Relaxed structures from a DFT study of the reaction C4H11O3Si* + H2 → Si(nBu)(OH)3 + H* at a full inhibitor layer of butyltrihydroxysilane (bound by Si(nBu)(OH)3 → SiC4H11O3* + ½ H2; 5.4 per nm²) on bare W(110)

They can include metastable forms and reference structures, such as a clean host or a free molecule. Learned potentials proposed many of the starting structures, and made any amorphous part.

A slab (C32H90O24Si8W84), relaxed in r2SCAN+rVV10 with the first 42 atoms held:
238
Lattice="12.9382 0 0 -5.9863 11.47 0 0 0 32.5" pbc="T T F"
W 3.862 0.273 6
W 11.586 0.819 6
W 6.373 1.365 6
W 1.159 1.912 6
W 8.883 2.458 6
W 3.669 3.004 6
W -1.545 3.55 6
W 6.179 4.096 6
W 0.965 4.643 6
W 8.69 5.189 6
W 3.476 5.735 6
W -1.738 6.281 6
W 5.986 6.827 6
W 0.772 7.374 6
W 8.497 7.92 6
W 3.283 8.466 6
W -1.931 9.012 6
W 5.793 9.558 6
W 0.579 10.104 6
W -4.635 10.651 6
W 3.09 11.197 6
W 0 0 8.235
W 7.724 0.546 8.235
W 2.51 1.092 8.235
W 10.235 1.639 8.235
W 5.021 2.185 8.235
W -0.193 2.731 8.235
W 7.531 3.277 8.235
W 2.317 3.823 8.235
W 10.042 4.37 8.235
W 4.828 4.916 8.235
W -0.386 5.462 8.235
W 7.338 6.008 8.235
W 2.124 6.554 8.235
W -3.09 7.101 8.235
W 4.635 7.647 8.235
W -0.579 8.193 8.235
W 7.145 8.739 8.235
W 1.931 9.285 8.235
W -3.283 9.832 8.235
W 4.441 10.378 8.235
W -0.772 10.924 8.235
W 3.28 8.474 10.431
W 3.854 0.25 10.475
W 11.593 0.831 10.453
W 6.383 1.365 10.469
W 1.171 1.914 10.472
W 8.886 2.473 10.463
W 3.669 2.99 10.463
W -1.539 3.563 10.469
W 6.185 4.096 10.478
W 0.966 4.642 10.472
W 8.687 5.184 10.477
W 3.48 5.727 10.453
W -1.745 6.282 10.485
W 5.988 6.822 10.456
W 0.758 7.375 10.455
W 8.502 7.921 10.496
W -1.942 9.002 10.486
W 5.795 9.56 10.455
W 0.568 10.102 10.46
W -4.624 10.649 10.48
W 3.091 11.208 10.464
W 7.764 0.567 12.623
W 10.27 1.675 12.648
W 5.019 2.134 12.617
W -0.151 2.729 12.645
W 4.834 4.884 12.631
W 2.131 6.58 12.594
W 4.605 7.655 12.624
W 7.095 8.765 12.635
W 1.926 9.297 12.631
W 4.43 10.415 12.618
W -0.76 10.878 12.645
W 6.952 11.463 12.625
W 2.507 1.101 12.701
W 7.51 3.299 12.721
W 2.335 3.839 12.696
W 10.047 4.376 12.659
W -0.347 5.445 12.694
W 7.269 6.026 12.691
W -3.115 7.094 12.701
W -0.583 8.154 12.664
W -3.3 9.815 12.794
O 2.245 6.703 14.731
O 4.516 7.528 14.695
O 1.972 9.392 14.709
O 7.276 3.189 14.843
O 2.407 4.06 14.848
O 7.041 6.265 14.796
O -3.513 9.777 14.848
O 2.425 1.299 14.857
O 10.414 1.758 14.863
O 4.948 2.004 14.879
O -0.115 2.506 14.863
O 10.068 4.269 14.896
O 0.058 5.345 14.901
H 8.374 6.787 14.932
H 3.218 7.04 14.908
O -0.35 8.236 14.929
H 3.392 9.85 14.948
O 4.184 10.497 14.884
H -5.089 10.678 14.904
O -0.46 10.787 14.887
O -5.783 11.392 14.901
O 8.014 0.705 15.011
H 7.749 1.689 15.046
H 3.961 1.911 15.023
H -1.081 2.221 15.014
H 3.863 4.376 15.031
O 4.868 4.614 14.986
O -3.53 6.837 15.021
O 6.753 8.796 14.952
H 6.149 9.556 15.04
H 10.068 3.285 15.099
H 5.581 0.233 15.213
Si 0.923 1.347 15.444
Si 1.625 5.35 15.425
Si 5.978 7.355 15.358
H -1.229 8.23 15.352
Si 0.552 9.561 15.409
Si 9.613 0.495 15.459
Si 5.805 3.332 15.483
H -0.636 5.644 15.556
Si 9.783 5.511 15.917
H 3.283 0.377 16.143
Si -3.227 9.773 16.415
O -1.709 5.923 16.585
H 3.019 2.888 16.727
H -1.734 6.852 16.888
O -2.08 8.631 16.906
O -2.547 11.203 16.865
H 7.648 5.351 17.1
H 5.118 6.2 17.213
C 5.682 7.139 17.174
C 9.881 0.328 17.29
C 0.761 1.355 17.312
H 3.298 2.518 17.309
C 5.883 3.021 17.333
H 0.608 3.519 17.309
C 8.679 5.092 17.339
C 1.894 5.642 17.263
H 2.696 6.395 17.276
C 0.82 9.706 17.261
H 7.43 10.023 17.344
H 10.934 0.017 17.352
H 7.182 0.346 17.362
H 5.399 2.042 17.429
H 8.688 4.002 17.443
H 3.963 8.442 17.378
H 1.872 9.438 17.42
H 8.009 8.382 17.468
H -1.415 9.057 17.459
H 0.016 0.594 17.566
H 6.937 2.831 17.564
H 0.236 6.973 17.599
C -4.625 9.426 17.583
H -0.484 11.39 17.588
H 1.698 0.976 17.724
H 2.32 4.753 17.733
H 6.608 6.944 17.72
H 3.336 10.932 17.661
H 10.195 2.398 17.826
H 0.286 8.935 17.827
C 0.536 11.094 17.847
C 4.887 8.206 17.923
C 0.392 2.689 17.983
H 5.456 9.141 17.969
H -0.69 2.734 18.148
H 4.32 4.313 18.112
C 0.726 6.142 18.112
C 9.668 1.519 18.219
H -0.034 5.361 18.178
H 8.607 1.792 18.256
C 5.301 3.933 18.411
H 5.933 4.811 18.542
H 9.297 6.813 18.524
C 9.151 5.733 18.653
H 10.142 5.336 18.902
C -4.176 9.688 19.027
H 2.196 2.93 19.114
H -3.77 10.703 19.108
C 1.118 2.923 19.308
H 3.886 6.875 19.276
C 4.548 7.744 19.337
H -3.344 9.019 19.284
C 0.689 11.184 19.363
C 1.081 6.601 19.522
H 1.574 7.577 19.481
H 6.736 0.768 19.65
H 11.205 0.909 19.577
C 10.158 1.229 19.633
H 4.541 2.331 19.632
H 0.871 3.918 19.688
H 7.281 6.05 19.668
H 3.034 9.244 19.709
H 1.636 10.73 19.67
C 5.165 3.227 19.755
C 8.217 5.507 19.835
H 5.461 7.382 19.821
H 6.828 10.183 19.811
H -1.414 11.008 19.838
H 7.945 4.448 19.885
H -0.951 7.259 19.927
H -0.552 9.468 19.874
H 9.603 0.375 20.03
H 0.966 0.878 20.015
H 1.81 5.914 19.968
H 7.26 8.495 19.989
H 6.151 2.862 20.067
C 7.659 9.512 20.062
C -0.468 10.532 20.109
H 10.566 3.284 20.192
C 3.918 8.827 20.197
C 0.821 1.893 20.388
C -0.16 6.673 20.405
H 4.617 9.65 20.361
C 10.023 2.414 20.574
H 3.59 4.48 20.556
H -0.569 5.673 20.577
H -0.208 1.974 20.744
H 8.975 2.704 20.687
C 4.584 4.123 20.839
H 5.214 5.002 20.998
H 9.157 6.995 21.092
H 1.48 2.027 21.248
C 8.838 5.952 21.15
H 3.609 8.446 21.172
H -0.349 10.61 21.191
H 9.72 5.352 21.388
H 0.048 7.124 21.377
C -4.807 9.784 21.484
H 10.411 2.189 21.57
H -4.445 10.809 21.589
H 4.492 3.598 21.791
H -3.984 9.119 21.758
H 8.137 5.863 21.982
H 7.329 9.636 22.209

A slab (C32H90O24Si8W84), relaxed in r2SCAN+rVV10 with the first 42 atoms held:
238
Lattice="12.9382 0 0 -5.9863 11.47 0 0 0 32.5" pbc="T T F"
W 3.862 0.273 6
W 11.586 0.819 6
W 6.373 1.365 6
W 1.159 1.912 6
W 8.883 2.458 6
W 3.669 3.004 6
W -1.545 3.55 6
W 6.179 4.096 6
W 0.965 4.643 6
W 8.69 5.189 6
W 3.476 5.735 6
W -1.738 6.281 6
W 5.986 6.827 6
W 0.772 7.374 6
W 8.497 7.92 6
W 3.283 8.466 6
W -1.931 9.012 6
W 5.793 9.558 6
W 0.579 10.104 6
W -4.635 10.651 6
W 3.09 11.197 6
W 0 0 8.235
W 7.724 0.546 8.235
W 2.51 1.092 8.235
W 10.235 1.639 8.235
W 5.021 2.185 8.235
W -0.193 2.731 8.235
W 7.531 3.277 8.235
W 2.317 3.823 8.235
W 10.042 4.37 8.235
W 4.828 4.916 8.235
W -0.386 5.462 8.235
W 7.338 6.008 8.235
W 2.124 6.554 8.235
W -3.09 7.101 8.235
W 4.635 7.647 8.235
W -0.579 8.193 8.235
W 7.145 8.739 8.235
W 1.931 9.285 8.235
W -3.283 9.832 8.235
W 4.441 10.378 8.235
W -0.772 10.924 8.235
W 3.279 8.473 10.432
W 3.855 0.249 10.474
W 11.593 0.831 10.454
W 6.384 1.365 10.469
W 1.171 1.914 10.47
W 8.887 2.473 10.463
W 3.67 2.99 10.462
W -1.539 3.563 10.468
W 6.186 4.097 10.477
W 0.966 4.642 10.47
W 8.686 5.185 10.478
W 3.48 5.728 10.453
W -1.746 6.282 10.483
W 5.987 6.823 10.456
W 0.759 7.374 10.456
W 8.5 7.921 10.496
W -1.943 9.002 10.485
W 5.794 9.561 10.457
W 0.569 10.102 10.46
W -4.624 10.649 10.481
W 3.092 11.208 10.465
W 7.764 0.567 12.624
W 5.024 2.134 12.615
W -0.151 2.727 12.643
W 4.834 4.884 12.63
W 2.13 6.579 12.598
W 4.601 7.654 12.628
W 7.093 8.767 12.637
W 1.926 9.296 12.633
W 4.43 10.417 12.621
W -0.76 10.876 12.645
W 6.952 11.464 12.628
W 2.511 1.099 12.697
W 10.27 1.676 12.651
W 7.511 3.301 12.72
W 2.336 3.837 12.689
W 10.047 4.377 12.659
W -0.348 5.444 12.69
W 7.268 6.027 12.692
W -3.117 7.095 12.701
W -0.583 8.153 12.662
W -3.3 9.815 12.796
O 4.51 7.525 14.696
O 1.973 9.388 14.707
O 2.442 1.298 14.846
O 7.28 3.195 14.837
O 2.401 4.045 14.83
O 7.039 6.27 14.8
O 2.236 6.687 14.753
O -3.507 9.773 14.85
O 10.412 1.761 14.872
O 4.961 2 14.879
O -0.109 2.503 14.855
O 10.076 4.277 14.902
O 0.048 5.333 14.884
H 8.371 6.788 14.932
H 3.208 7.025 14.924
O -0.356 8.23 14.921
O 4.181 10.506 14.895
H -5.094 10.683 14.919
O -0.464 10.78 14.896
O -5.777 11.404 14.915
O 8.006 0.71 15.012
H 7.745 1.696 15.042
H 3.973 1.902 15.02
H -1.073 2.217 15.013
H 3.866 4.37 15.027
O 4.867 4.611 14.989
O -3.532 6.843 15.014
O 6.744 8.802 14.955
H 6.135 9.558 15.038
H 3.394 9.856 14.956
H 10.075 3.293 15.106
H 5.593 0.227 15.214
H -1.238 8.237 15.336
Si 0.944 1.358 15.442
Si 1.61 5.323 15.422
Si 5.972 7.358 15.36
Si 0.551 9.55 15.406
Si 9.603 0.503 15.47
Si 5.811 3.332 15.484
H -0.637 5.662 15.537
Si 9.799 5.527 15.916
H 3.265 0.379 16.14
Si -3.235 9.772 16.419
O -1.689 5.957 16.562
H 3.103 2.963 16.656
H -1.717 6.886 16.867
O -2.07 8.652 16.916
O -2.595 11.216 16.877
H 7.687 5.431 17.129
H 5.127 6.182 17.203
C 5.669 7.134 17.173
C 9.849 0.337 17.306
C 0.851 1.417 17.312
H 3.429 2.696 17.267
C 5.928 3.019 17.332
H 0.067 3.445 17.301
C 1.851 5.519 17.272
H 2.713 6.201 17.339
C 0.821 9.672 17.256
H 7.398 9.934 17.32
H 10.928 0.128 17.387
H 7.064 0.325 17.364
H 5.429 2.05 17.445
C 8.709 5.13 17.354
H 3.91 8.38 17.386
H 1.885 9.45 17.407
H 6.987 2.808 17.512
H 8.673 4.042 17.459
H 8.05 8.327 17.48
H -1.412 9.082 17.475
C -4.631 9.385 17.579
H 3.386 10.879 17.642
H 0.452 0.457 17.653
H 1.869 1.438 17.698
H 2.2 4.572 17.688
H 0.274 6.936 17.669
H 6.594 6.959 17.726
H -0.565 11.28 17.652
H 0.322 8.863 17.8
H -1.026 2.263 17.946
H 9.935 2.413 17.908
C 0.027 2.553 17.931
C 4.845 8.175 17.926
C 0.478 11.034 17.869
H 5.382 9.129 17.971
C 0.716 6.056 18.144
H 4.438 4.343 18.207
H -0.087 5.321 18.183
C 9.501 1.471 18.265
H 8.419 1.632 18.299
C 5.439 3.959 18.432
H 6.09 4.829 18.478
H -3.522 6.828 18.522
C 9.225 5.757 18.66
H -2.736 5.32 18.899
C -4.208 9.691 19.023
H -3.797 10.706 19.079
H 4.333 1.495 19.213
C 0.478 2.94 19.344
H 1.417 3.496 19.257
H 3.885 6.816 19.283
C 4.527 7.702 19.343
H -3.387 9.023 19.316
C 0.697 11.12 19.376
H 11.067 0.914 19.597
C 1.107 6.435 19.568
H 1.669 7.373 19.554
H 1.715 10.803 19.618
H 6.61 0.698 19.684
C 10.013 1.192 19.674
H 7.37 6.133 19.682
H 2.974 9.16 19.73
H 6.787 10.232 19.746
C 5.413 3.3 19.812
H -0.247 3.643 19.765
H 5.452 7.361 19.819
H 1.45 1.098 19.948
H 3.323 2.763 19.903
H 8.012 4.528 19.94
C 8.299 5.58 19.855
H -0.213 9.229 19.939
C 4.298 2.276 19.979
H 6.387 2.829 19.997
H 1.785 5.681 19.986
H -0.884 7.199 19.995
H 7.189 8.543 19.98
C 7.601 9.556 20.036
H -1.327 10.6 19.951
H 9.502 0.312 20.073
H 10.326 3.263 20.225
C 3.877 8.769 20.207
C -0.301 10.292 20.171
C 0.699 1.796 20.322
H 4.556 9.611 20.36
H -0.211 1.227 20.515
C -0.12 6.573 20.464
C 9.853 2.363 20.629
H 5.304 4.078 20.576
H -0.58 5.599 20.645
H 8.799 2.593 20.799
H 4.346 1.78 20.951
H -3.656 7.085 21.061
C 8.942 6.051 21.151
H 3.59 8.382 21.188
H -0.144 10.396 21.246
H 1.057 2.176 21.282
H 9.814 5.441 21.399
H 0.123 7.014 21.433
C -4.902 9.858 21.464
H -4.508 10.873 21.549
H 10.307 2.155 21.601
H -4.115 9.173 21.788
H 8.247 6.001 21.992
H 7.205 9.761 22.165

A slab (C32H88O24Si8W84), relaxed in r2SCAN+rVV10 with the first 42 atoms held:
236
Lattice="12.9382 0 0 -5.9863 11.47 0 0 0 32.5" pbc="T T F"
W 3.862 0.273 6
W 11.586 0.819 6
W 6.373 1.365 6
W 1.159 1.912 6
W 8.883 2.458 6
W 3.669 3.004 6
W -1.545 3.55 6
W 6.179 4.096 6
W 0.965 4.643 6
W 8.69 5.189 6
W 3.476 5.735 6
W -1.738 6.281 6
W 5.986 6.827 6
W 0.772 7.374 6
W 8.497 7.92 6
W 3.283 8.466 6
W -1.931 9.012 6
W 5.793 9.558 6
W 0.579 10.104 6
W -4.635 10.651 6
W 3.09 11.197 6
W 0 0 8.235
W 7.724 0.546 8.235
W 2.51 1.092 8.235
W 10.235 1.639 8.235
W 5.021 2.185 8.235
W -0.193 2.731 8.235
W 7.531 3.277 8.235
W 2.317 3.823 8.235
W 10.042 4.37 8.235
W 4.828 4.916 8.235
W -0.386 5.462 8.235
W 7.338 6.008 8.235
W 2.124 6.554 8.235
W -3.09 7.101 8.235
W 4.635 7.647 8.235
W -0.579 8.193 8.235
W 7.145 8.739 8.235
W 1.931 9.285 8.235
W -3.283 9.832 8.235
W 4.441 10.378 8.235
W -0.772 10.924 8.235
W 3.279 8.474 10.437
W 3.855 0.247 10.472
W 11.594 0.829 10.458
W 6.385 1.364 10.468
W 1.171 1.913 10.465
W 8.888 2.471 10.462
W 3.671 2.991 10.459
W -1.54 3.563 10.465
W 6.187 4.096 10.473
W 0.967 4.644 10.468
W 8.686 5.186 10.474
W 3.478 5.731 10.454
W -1.746 6.284 10.48
W 5.984 6.823 10.458
W 0.76 7.375 10.459
W 8.498 7.923 10.497
W -1.944 9.002 10.485
W 5.794 9.56 10.462
W 0.57 10.101 10.462
W -4.626 10.649 10.484
W 3.092 11.206 10.468
W 7.766 0.567 12.627
W 5.029 2.133 12.609
W -0.15 2.728 12.635
W 4.833 4.883 12.63
W 2.129 6.578 12.609
W 4.598 7.652 12.639
W 7.091 8.771 12.646
W 1.924 9.293 12.643
W 4.429 10.417 12.629
W -0.76 10.878 12.645
W -5.985 11.468 12.637
W 2.517 1.097 12.686
W 10.272 1.674 12.653
W 7.516 3.3 12.713
W 2.335 3.837 12.682
W 10.051 4.374 12.652
W -0.35 5.447 12.685
W 7.267 6.026 12.684
W -3.118 7.097 12.697
W -0.588 8.155 12.663
W -3.304 9.816 12.8
O 4.509 7.509 14.713
O 1.957 9.385 14.718
O 2.491 1.303 14.814
O -0.101 2.529 14.836
O 7.297 3.203 14.834
O 2.393 4.02 14.829
O 7.043 6.258 14.786
O 2.228 6.661 14.786
O 10.418 1.761 14.88
O 4.96 2.008 14.886
O 10.11 4.282 14.883
O 4.85 4.62 14.92
O 0.028 5.331 14.87
H 8.374 6.786 14.915
O -0.383 8.237 14.925
O -3.503 9.786 14.852
O 4.175 10.512 14.908
O -0.47 10.787 14.897
O 8.003 0.717 15.006
H 7.743 1.702 15.039
H 3.962 1.911 15.004
H -1.055 2.217 15.004
H 3.85 4.37 14.995
O -3.529 6.845 14.991
H 3.199 6.993 14.95
O 6.738 8.786 14.983
H 3.394 9.859 14.972
H -5.09 10.725 14.959
O -5.757 11.458 14.971
H 10.1 3.299 15.096
H 6.123 9.538 15.06
H 5.596 0.236 15.21
H -1.269 8.253 15.329
Si 0.999 1.424 15.418
Si 5.812 3.355 15.434
Si 1.585 5.287 15.424
Si 5.972 7.329 15.37
Si 0.533 9.55 15.413
Si 9.596 0.512 15.48
H -0.645 5.677 15.524
Si 9.808 5.529 15.893
H 3.303 0.392 16.159
Si -3.26 9.798 16.425
O -1.701 5.979 16.566
H -1.749 6.91 16.866
O -2.127 8.65 16.934
O -2.594 11.226 16.895
H 7.663 5.344 16.981
H 3.652 2.981 17.164
H 5.243 6.056 17.243
C 5.708 7.05 17.191
C 9.778 0.326 17.323
C 1.056 1.661 17.264
H -0.429 3.24 17.333
C 5.797 3.188 17.285
H 8.68 3.987 17.342
C 8.678 5.08 17.272
C 1.757 5.388 17.284
C 0.779 9.653 17.267
H 7.381 10.09 17.317
H 2.683 5.969 17.417
H 3.887 8.209 17.389
H 7.924 8.434 17.418
H 1.834 9.405 17.439
H 10.834 0.044 17.452
H 7.125 0.278 17.472
H 1.966 2.233 17.468
H 6.166 2.171 17.472
H -1.496 9.062 17.537
C -4.691 9.467 17.56
H 3.246 10.891 17.614
H -0.552 11.326 17.596
H 1.234 0.695 17.739
H 1.993 4.388 17.656
H 0.269 6.898 17.719
H 6.656 6.951 17.724
H 6.5 3.856 17.779
H 0.251 8.845 17.784
H 11.938 1.68 17.868
C -0.142 2.353 17.91
C 4.398 3.347 17.877
C 4.828 8.052 17.935
C 0.452 11.013 17.894
H 9.978 2.371 18.022
H 4.191 4.414 17.999
H 5.323 9.03 17.967
H 8.374 1.709 18.246
H -0.182 5.293 18.201
C 0.662 5.982 18.168
C 9.44 1.456 18.297
C 9.044 5.686 18.63
H 9.086 6.782 18.565
H 10.056 5.371 18.913
C -4.268 9.685 19.018
H 4.284 1.565 19.068
H -3.898 10.708 19.148
C 4.178 2.646 19.214
H 3.903 6.689 19.313
H -3.42 9.031 19.261
C 0.095 2.768 19.363
H 0.84 3.57 19.383
C 4.521 7.593 19.358
C 0.53 11.036 19.419
H 3.142 2.811 19.529
H 7.067 5.647 19.48
C 1.097 6.299 19.596
H 1.689 7.219 19.598
C 9.807 1.071 19.728
H 7.99 4.188 19.728
C 8.069 5.279 19.726
H 2.939 9.033 19.694
H 1.473 10.591 19.75
H 6.53 0.607 19.761
H 10.878 0.845 19.752
H -0.828 3.205 19.758
H 5.452 7.289 19.847
H -0.675 9.26 19.776
H 6.695 10.05 19.771
H -1.587 10.773 19.795
H 7.221 8.388 19.918
H 9.302 0.136 19.982
H 1.554 1.287 19.993
H 6.16 2.947 20.049
H 1.764 5.511 19.968
C 7.559 9.425 20.024
H -0.84 7.132 20.118
C -0.637 10.312 20.075
C 3.835 8.66 20.196
H -0.111 0.794 20.262
C 0.566 1.65 20.282
C 5.116 3.128 20.311
H 4.498 9.514 20.353
H 9.932 3.089 20.518
H 5.005 4.204 20.475
C -0.097 6.443 20.531
H -0.598 5.481 20.667
C 9.482 2.126 20.772
H 8.403 2.28 20.857
C 8.48 5.767 21.106
H 8.549 6.857 21.132
H 3.534 8.282 21.176
H -0.563 10.324 21.165
H 0.632 1.995 21.316
H 4.918 2.62 21.257
H 9.46 5.371 21.386
H 0.192 6.817 21.515
C -4.948 9.687 21.46
H -4.653 10.731 21.594
H -4.088 9.069 21.73
H 9.852 1.836 21.758
H 7.765 5.46 21.872
H 7.189 9.471 22.17

A slab (C28H78O21Si7W84), relaxed in r2SCAN+rVV10 with the first 42 atoms held:
218
Lattice="12.9382 0 0 -5.9863 11.47 0 0 0 32.5" pbc="T T F"
W 3.862 0.273 6
W 11.586 0.819 6
W 6.373 1.365 6
W 1.159 1.912 6
W 8.883 2.458 6
W 3.669 3.004 6
W -1.545 3.55 6
W 6.179 4.096 6
W 0.965 4.643 6
W 8.69 5.189 6
W 3.476 5.735 6
W -1.738 6.281 6
W 5.986 6.827 6
W 0.772 7.374 6
W 8.497 7.92 6
W 3.283 8.466 6
W -1.931 9.012 6
W 5.793 9.558 6
W 0.579 10.104 6
W -4.635 10.651 6
W 3.09 11.197 6
W 0 0 8.235
W 7.724 0.546 8.235
W 2.51 1.092 8.235
W 10.235 1.639 8.235
W 5.021 2.185 8.235
W -0.193 2.731 8.235
W 7.531 3.277 8.235
W 2.317 3.823 8.235
W 10.042 4.37 8.235
W 4.828 4.916 8.235
W -0.386 5.462 8.235
W 7.338 6.008 8.235
W 2.124 6.554 8.235
W -3.09 7.101 8.235
W 4.635 7.647 8.235
W -0.579 8.193 8.235
W 7.145 8.739 8.235
W 1.931 9.285 8.235
W -3.283 9.832 8.235
W 4.441 10.378 8.235
W -0.772 10.924 8.235
W -1.556 3.542 10.441
W 0.955 4.633 10.432
W 3.288 8.48 10.439
W 3.852 0.248 10.484
W 11.587 0.82 10.459
W 6.377 1.364 10.479
W 1.159 1.895 10.453
W 8.876 2.469 10.464
W 3.672 2.993 10.457
W 6.185 4.107 10.483
W 8.686 5.187 10.477
W 3.486 5.752 10.466
W -1.742 6.288 10.47
W 5.991 6.833 10.471
W 0.784 7.384 10.46
W 8.508 7.927 10.503
W -1.933 9.006 10.493
W 5.793 9.55 10.472
W 0.568 10.1 10.477
W -4.626 10.645 10.484
W 3.083 11.202 10.474
W 12.93 0.007 12.636
W 7.762 0.556 12.631
W 10.258 1.66 12.649
W 5.029 2.131 12.624
W -0.172 2.754 12.629
W 2.272 3.863 12.572
W 10.058 4.364 12.639
W 4.832 4.919 12.638
W -0.344 5.451 12.558
W 2.117 6.541 12.594
W 4.429 10.399 12.636
W 2.48 1.101 12.67
W 7.518 3.302 12.729
W 7.307 6.02 12.697
W -3.062 7.106 12.704
W 4.599 7.625 12.73
W -0.568 8.138 12.699
W 7.114 8.779 12.653
W 1.934 9.257 12.672
W -0.755 10.877 12.672
W -3.298 9.843 12.829
H 3.866 3.538 13.494
O 4.653 7.465 14.719
O 1.963 9.314 14.736
O 2.426 1.594 14.824
O 10.416 1.731 14.849
O -0.191 2.594 14.797
O 7.333 3.179 14.841
O 10.059 4.275 14.837
O 7.256 6.298 14.781
O 4.976 2.055 14.947
O -3.5 9.94 14.851
O 4.189 10.47 14.893
O -0.416 10.769 14.912
O 0.258 0.061 14.979
O 8.037 0.673 15.049
H -1.142 2.241 14.96
H 8.599 6.717 14.959
O -3.29 6.841 14.954
O -0.389 8.239 14.952
O 6.843 8.81 14.97
H 3.42 9.808 14.979
H -5.024 10.825 14.965
H 7.782 1.654 15.073
H 3.982 2.025 15.058
H 10.079 3.315 15.095
O 5.082 4.737 15.101
H 6.205 9.538 15.073
H 5.546 0.177 15.324
H 4.149 4.838 15.339
Si 0.929 1.54 15.425
Si 6.126 7.322 15.367
H -1.238 8.238 15.448
Si 9.639 0.47 15.488
Si 5.892 3.337 15.529
H -0.489 6.121 15.534
Si 0.556 9.52 15.475
Si -2.663 5.579 15.817
H 3.272 0.614 16.073
O -1.116 5.848 16.224
Si -3.18 10.004 16.426
H 0.301 3.995 16.832
O -2.47 11.446 16.769
H 2.026 3.756 16.899
O -2.077 8.859 16.886
H 8.276 5.175 17.061
C 0.882 1.948 17.237
C 5.954 7.042 17.198
H -5.433 10.543 17.223
C 9.937 0.292 17.312
H 5.633 5.997 17.292
C 0.822 9.542 17.313
C 5.965 3.147 17.37
C 1.084 3.47 17.383
C 9.324 5.266 17.371
H 4.001 7.936 17.4
H 5.005 11.451 17.377
H 6.47 2.186 17.54
H 3.899 2.504 17.502
H -2.386 8.154 17.461
H 7.837 8.863 17.497
H 1.869 9.249 17.465
H -0.096 1.656 17.642
C -4.649 9.855 17.562
H 7.209 0.15 17.681
H 9.608 4.267 17.724
H 6.931 7.082 17.691
H 0.218 8.732 17.731
H 3.388 10.884 17.653
H 1.64 1.399 17.804
H 6.618 3.907 17.808
H -0.474 11.199 17.817
C 4.955 7.927 17.941
H 10.358 2.296 17.997
H 5.307 8.967 17.954
C 4.602 3.119 18.074
H 4.18 4.132 18.104
C 0.536 10.852 18.053
H 8.675 1.838 18.176
H 9.064 7.239 18.224
C 9.701 1.46 18.268
C 9.444 6.255 18.53
C 1.087 3.985 18.82
H 1.333 5.053 18.801
H -2.439 6.388 18.808
H -1.055 4.254 18.942
C -4.29 10.19 19.014
H -3.718 11.124 19.049
H 4.357 6.419 19.342
H 5.012 1.513 19.426
H 1.879 3.492 19.393
C 4.727 7.451 19.372
H -3.623 9.424 19.429
H 6.752 11.071 19.448
C 4.671 2.551 19.491
C -0.25 3.79 19.521
H 7.609 5.66 19.468
H -0.489 2.73 19.636
C 0.684 10.732 19.57
C 9.961 1.061 19.718
H 2.771 8.326 19.662
H 11.011 0.762 19.818
C 8.656 5.808 19.758
H -0.532 8.944 19.82
H 1.638 10.25 19.806
H 9.373 0.166 19.941
H 3.661 2.51 19.911
H 5.691 7.409 19.895
H 6.86 9.389 19.908
C 7.42 10.331 19.904
H 6.721 0.265 20.01
H -1.413 10.456 20.031
H 6.607 3.354 20.062
H 9.025 4.826 20.068
C 3.752 8.324 20.144
H 4.104 9.359 20.184
C -0.458 9.959 20.219
C 5.577 3.341 20.424
H -0.252 4.236 20.518
H 5.247 4.38 20.507
H 10.231 3.044 20.552
C 9.636 2.147 20.731
H 8.582 2.426 20.678
H 8.3 7.75 20.651
C 8.735 6.786 20.92
H -3.165 6.963 21.217
H 3.617 7.977 21.171
H 1.324 0.242 21.335
H -0.324 9.878 21.299
C -5.18 10.749 21.327
H 5.587 2.911 21.428
H 9.84 1.813 21.75
H 8.197 6.412 21.792
H -4.522 10.019 21.806
H 6.862 10.846 21.944

A molecule (C4H12O3Si), relaxed in r2SCAN+rVV10:
20
C4H12O3Si
H -0.603 2.558 -1.957
Si 0.806 0.791 -1.92
C -1.462 -1.33 2.467
C -0.237 -0.599 1.933
C -0.332 -0.302 0.441
C 0.899 0.424 -0.11
H -1.377 -1.532 3.536
H -2.368 -0.74 2.31
H -1.599 -2.286 1.957
H 0.663 -1.194 2.122
H -0.099 0.342 2.477
H -0.475 -1.243 -0.102
H -1.231 0.295 0.251
H 1.06 1.362 0.434
H 1.799 -0.176 0.068
O 2.207 1.55 -2.289
O -0.523 1.676 -2.322
O 0.652 -0.568 -2.82
H -0.193 -0.691 -3.256
H 2.414 1.664 -3.219
